Q: What does DFT (r2SCAN) give for Cu3AlGeS5 (space group Cc)?
A: The volume is 18.3 Å³/atom.

Q: What does DFT (r2SCAN) give for YScO2(O2) (space group Cm)?
A: The shear modulus is 75 GPa and the Young's modulus is 196 GPa.

Task: estimate the DFT (r2SCAN) result for SrLa2O2(O2)2 (space group C2/m).
Answer: bulk modulus 111 GPa

Q: What does r2SCAN+rVV10 give for Bi2TeS2 (space group R-3m)?
A: The volume is 28.9 Å³/atom.